r2SCAN predicts that Ta₃ZrC₄ in I4/mmm (remark: doubtful) has an ab-plane electron-phonon resistivity at room temperature of 20.94 uOhm cm, a phonon-limited resistivity along the c axis at room temperature of 24.19 uOhm cm, an electron-phonon interaction constant lambda of 0.822 and a 300 K electron mean free path of 4.165 nm. r2SCAN predicts that Rh₃ScY₂ in P4/mmm has an ab-plane electron-phonon resistivity at room temperature of 5.283 uOhm cm, a phonon-limited resistivity along the c axis at room temperature of 4.990 uOhm cm, an electron-phonon interaction constant lambda of 0.108 and a 300 K electron mean free path of 29.34 nm. PBEsol predicts that Co₂CaSi₂ in I4/mmm has an ab-plane electron-phonon resistivity at room temperature of 14.12 uOhm cm, a phonon-limited resistivity along the c axis at room temperature of 8.700 uOhm cm, an electron-phonon interaction constant lambda of 0.178 and a 300 K electron mean free path of 13.42 nm. r2SCAN predicts that Pt₅TiP in P4/mmm has an ab-plane electron-phonon resistivity at room temperature of 54.45 uOhm cm, a phonon-limited resistivity along the c axis at room temperature of 96.55 uOhm cm, an electron-phonon interaction constant lambda of 0.423 and a 300 K electron mean free path of 3.498 nm.